First-principles data

Mg2TiRh3 (P4/mmm) was studied in r²SCAN, where its volume equals 14.7 Å³/atom.

intermetallic Zr₆Ir₅Pd (P2/m, no. 10) was studied in r²SCAN, where its volume equals 17.9 Å³/atom.